Computed values

Compound	Space group	Theory	Remark	E_f [eV atom⁻¹]
Ag-Cu-Al compound AgCuAl	I4mm, #107	MS2	doubtful: it includes the strain energy of another functional's geometry	-0.1